DFT results

According to HSE06+D3(BJ), YAuSTe (R-3m) has a computed smallest direct gap of 0.615 eV.